DFT results

According to HSE06 ΔSCF on r2SCAN+rVV10 geometries, a surface Si atom (bonded to 4 O, and to C of the adsorbate; 1.4 Å below the adsorbate-free surface's top heavy atom) beside intact adsorbed (benzene)(1,3-cyclohexadiene)ruthenium on dried a-SiO2 slab with a free OH coverage of 1.4 nm⁻² and strained Si exposed at the surface (at a coverage of 0.69/nm²) (remark: its lab check passed, but had no case like this; one small patch, and a learned potential made the glass; the surface is metastable, as it has a lower form) has a core-level Si 2p3/2 binding energy (from the vacuum level of the adsorbate-free surface, calibrated to one measured line) of 108.32 eV and a core-level Si 2p3/2 binding-energy shift (relative to the substrate's own line) of -0.53 eV.
At the DD-PBE0 on HSE06 geometries level, a Cu substitutional on Mg (Cu_Mg) in MgO (charge +1, spin 1, about Oh symmetry, nucleus: Cu with 6 O at 2.03 Å, part of the defect and with the most spin) shows a net spin on the atom (in its Voronoi cell) of 1.078 electrons.